Computed values

According to PBE, Ga2AlBSb4 (Pm, monoclinic) has an E_form of 0.08 eV per atom.